## LaHgSb [Cmcm, No. 63]
r2SCAN+D4 results
formation energy: -1.0 eV per atom